Calculated properties

compound  symmetry  case  theory  remark  result
Sb₂Se₂Te  #166  +4.5% shear deformation between [11-20] and [0001]  r2SCAN+rVV10  -  ΔE vs. the undeformed cell 3.945 meV/atom; shearing stress (τ) 0.940 GPa
CoB2  P63/mmc  -  HSEsol  without LO-TO splitting  highest optical phonon frequency at Γ 719 cm⁻¹
Ru₂LaSiAs  #107  2 GPa  rev-vdW-DF2  -  density of states N(E) averaged over approximately E_F ± 0.2 eV 0.430 states/eV per atom
Cu₂Pd  #139  -  HSE06 hybrid DFT  -  V/N 13.0 Å^3/atom
Bi₂O₂Se  #139  (110)-plane biaxial strain: +3%  WC  -  theoretical lowest direct bandgap 1.126 eV
wurtzite-stannite CdCu₂SiSe₄  -  -  DFT (PBEsol)  -  lowest ω_opt(Γ) (< 0 if imaginary) 38.40 cm⁻¹
ZnLaCoAl2  P4/mmm  -  SevenNet-l3i5 (machine-learned potential)  -  arithmetic mean of the Voigt and Reuss shear moduli 36.38 GPa; Young's modulus (Voigt–Reuss–Hill average) 95.08 GPa; elastic stiffness constant C11 202.0 GPa; elastic stiffness constant C12 32.75 GPa; elastic stiffness constant C13 20.63 GPa; elastic stiffness constant C33 187.6 GPa
Hf₄S₅Se₃  #6  -  BEEF-vdW  -  theoretical lowest direct bandgap 0.868 eV